Computed values

crystal, symmetry, case, theory, remark, result
Ba2 Ge1 Mg2 Pb1, Imma, -, HSE12, -, calculated band gap 0.00 eV
Ge2 Si1, P2_1, "(001) face, 11.7 Å film, hydrogen-capped", TPSS, doubtful: it includes the strain energy of another functional's geometry, surface energy relative to the bulk and H2 molecules 0.462 J/m²
In2AlGa3As4Sb2, P1, -, GGA-PBEsol, doubtful: it relaxed to a cell whose proportions differ from the given one's by over 8%, shear modulus (Hill average) 31.86 GPa; Young's modulus (Hill average) 80.75 GPa; highest zone-centre vibration of the computed cell 337.7 cm⁻¹; energy of mixing from InAl2As2Sb and InGa2As2Sb in the Cm structure -1.688 meV/atom; Poisson's ratio (Hill average) 0.267; Vickers hardness (empirical estimate) 4.811 GPa
Ta5AlSi2, I4/mcm, "neutral Ta vacancy (11-fold site), 32-atom cell, from the pure elements", MS-PBEl, doubtful: it includes the strain energy of another functional's geometry, defect formation energy 3.90 eV
BaPtAuBi2, P21/m, -, OFR2, doubtful: it includes the strain energy of another functional's geometry, energy of formation -0.63 eV/atom
Pb3SnSSe3, Pmm2, "neutral Pb vacancy (site 1 of 3), 32-atom cell, from the pure elements", optPBE-vdW, doubtful: it includes the strain energy of another functional's geometry, defect formation energy 1.69 eV
Ba6 Pd2 Zn1, P-31m, "(11-20) face, 3.9 Å film", HSE, -, calculated band gap 0.00 eV
Ca2AgInSe4, I-42m, -, r²SCAN, -, volume 31.7 Å³/atom
In1 Mn1 Sc1 Se3, Cmcm, "(110) face, 11.1 Å film", r²SCAN, not the ground state, net moment 0.83 μB/atom
Mg4Zn3, P6/mmm, "In substituting for Mg (14-fold site), 1 in 24", MS-B86bl, doubtful: it includes the strain energy of another functional's geometry, substitution energy 0.12 eV
Cu1 Te2 Zr6, P-62m, "(10-10) face, 19.7 Å film", optPBE-vdW, doubtful: it includes the strain energy of another functional's geometry, surface energy 1.33 J/m2
Al3 Cu1 Pt1, P3m1, -, AM05, doubtful: it includes the strain energy of another functional's geometry, energy of formation -0.55 eV/atom